{"compound": "Zr2AgCd", "space_group": "P4/mmm", "method": "r²SCAN", "calculated density [g cm⁻³]": 8.04, "decomposition energy ΔE_d (compound minus competing phases) [meV atom⁻¹]": 72, "E_coh [eV/atom]": 3.89, "N(E_F) [per eV per atom]": 0.76}
{"compound": "ThSi2-type yttrium disilicide", "space_group": "No. 141", "method": "r²SCAN", "ΔH_f [eV/atom]": -0.57}
{"compound": "Li3Ag3Sn2", "space_group": "No. 160", "method": "r²SCAN", "ΔH_f [eV/atom]": -0.26}
{"compound": "LaOS", "space_group": "No. 64", "system": "(100) surface", "method": "r²SCAN+rVV10", "IP [eV]": 5.59}
{"compound": "ZnAlPS", "space_group": "No. 160", "system": "Ag at the Al position (AgAl)", "method": "the study of a defect (r²SCAN, against HSE06's band edges, with one trapped carrier's self-interaction removed)", "defect formation energy (DFE) with E_F at the center of the band gap, under defect-favoring growth conditions [eV]": 1.96}
{"compound": "La27Ir17Ga", "space_group": "No. 1", "method": "r²SCAN", "ΔH_f [eV/atom]": -0.72}
{"compound": "BaZr5O11", "space_group": "No. 14", "method": "r²SCAN", "calculated density [g cm⁻³]": 5.09, "decomposition energy ΔE_d (compound minus competing phases) [meV atom⁻¹]": 85, "E_coh [eV/atom]": 7.25}
{"compound": "Tl2Cu2Hf3Se8", "space_group": "No. 12", "method": "r²SCAN", "ΔH_f [eV/atom]": -1.12}
{"compound": "Ti8CN7", "space_group": "No. 225", "method": "r²SCAN", "smallest unscreened plasma frequency for any polarisation direction [eV]": 5.83, "ω_p (maximum over directions) [eV]": 5.83, "ω_p (E ∥ a) [eV]": 5.83, "plasma frequency along the b axis [eV]": 5.83, "ω_p (E ∥ c) [eV]": 5.83, "v_F (rms) [10⁵ m/s]": 5.70}
{"compound": "Ba2V2O5", "space_group": "No. 123", "method": "r²SCAN", "cell volume per atom [A^3/atom]": 13.9}
{"compound": "monoclinic gallium(III) selenide", "experimental value": "Ga2Se3 (phase not stated): cohesive energy = 3.37 eV per atom (heats of formation)", "method": "r²SCAN+rVV10", "calculated density [g cm⁻³]": 5.07, "decomposition energy ΔE_d (compound minus competing phases) [meV atom⁻¹]": -24, "E_coh [eV/atom]": 3.51}
{"compound": "ilmenite-type sodium bismuthate", "method": "r²SCAN", "position of the hole polaron level relative to the valence band edge [eV]": 1.99, "self-trapped hole (STH) binding energy [eV]": 0.67}
{"compound": "LiCuIn2Se4", "space_group": "No. 82", "method": "r²SCAN+rVV10", "magnetic moment [μB per atom]": 0.00}
{"compound": "MnTaNbO6", "space_group": "No. 18", "method": "HSE", "calculated min. direct gap [eV]": 3.87, "calculated density [g cm⁻³]": 6.64, "decomposition energy ΔE_d (compound minus competing phases) [meV atom⁻¹]": -1}
{"compound": "Fe4Pt", "space_group": "I4/m", "system": "(100) surface", "method": "RPBE", "RPBE adsorption energy of O [eV]": -0.774}
{"compound": "CaAgP", "space_group": "No. 189", "method": "r²SCAN", "calculated density [g cm⁻³]": 4.98, "decomposition energy ΔE_d (compound minus competing phases) [meV atom⁻¹]": -21, "E_coh [eV/atom]": 3.66, "N(E_F) [per eV per atom]": 0.00}